Computed values

1. Ba4Si2Te5Se3 (P1): r2SCAN+rVV10 energy separation between the two highest valence bands 0.23 eV
2. Li$_{2}$CaSnF$_{8}$ (No. 82): r²SCAN energy separation between the two highest valence bands 0.00 eV
3. Cs$_{2}$NiP$_{2}$ (No. 63): r2SCAN+rVV10 energy separation between the two highest valence bands 0.45 eV
4. AlV3O9 (C2/c): r²SCAN energy separation between the two highest valence bands 0.04 eV
5. BaZn2(AsO4)2 (R-3): r²SCAN energy separation between the two highest valence bands 0.00 eV
6. Ca$_{3}$(PO$_{4}$)$_{2}$ (No. 14): r²SCAN energy separation between the two highest valence bands 0.00 eV
7. Cs$_{3}$Ge$_{2}$Cl$_{7}$ (No. 139): r2SCAN+rVV10 energy separation between the two highest valence bands 0.53 eV
8. Cs$_{2}$(N$_{3}$)I (No. 127): r2SCAN+rVV10 energy separation between the two highest valence bands 0.00 eV